Calculated properties

RPBE predicts that the (010) surface of CeIrSb (space group Pnma, orthorhombic) (remark: on (010), nearest to Ir) has an energy of CH4's fragments side by side in RPBE of 0.55 eV.
RPBE predicts that the (011) surface of Mg2Ir (space group Pnma) has an energy of CH4's fragments side by side in RPBE of 0.39 eV.
RPBE gives the (010) surface of Mg2NbIr3Sb3 (space group Imm2) an energy of CH4's fragments side by side in RPBE of 0.41 eV.
RPBE gives the (11-21) surface of TbRhTl (space group P-62m, hexagonal) an energy of CH4's fragments side by side in RPBE of 0.80 eV.
RPBE predicts that the (111) surface of LuIr$_2$B$_2$ (space group Fddd, orthorhombic) has an energy of CH4's fragments side by side in RPBE of 0.09 eV.